First-principles data

H at the fcc Cu Σ7 (321)[-111] symmetric tilt GB, 1 solute atom per 0.96 nm² by DFT-r2SCAN (remark: only its sign was checked against measurements) → Δ(2γ_int) per solute atom in the Rice-Wang model, solute in the as-cleaved position (negative = embrittling) -0.58 eV, ΔW_sep (solute at its as-cleaved surface site) -0.10 J/m²
Ru solute at the bcc Mo Σ5 (001) twist grain boundary, 1 solute atom per 0.99 nm² by RPBE (remark: only its sign in r2SCAN was checked against measurements) → Rice-Wang change in work of separation per solute atom, solute at its most stable site on either fracture surface (negative if embrittling) 0.01 eV
(21-31) twin boundary in hcp Ru with Ti solute, 1 solute atom per 0.93 nm² by RPBE (remark: only its sign in r2SCAN was checked against measurements) → Rice-Wang change in work of separation per solute atom, solute at its most stable site on either fracture surface (negative if embrittling) -0.32 eV
F at the Σ11 (113)[1-10] symmetric tilt grain boundary in fcc Rh, one solute atom per 0.84 nm² by DFT-PBEsol (remark: only its sign in r2SCAN was checked against measurements) → Δ(2γ_int) per solute atom in the Rice-Wang model, solute in the as-cleaved position (negative = embrittling) -2.68 eV
NiAl (CsCl prototype), Σ3 (111)[1-10] symmetric tilt grain boundary, S on Ni site, 1 solute atom per 0.57 nm² by RPBE (remark: not checked against measurements) → Rice-Wang change in work of separation per solute atom, solute at its most stable site on either fracture surface (negative if embrittling) -2.94 eV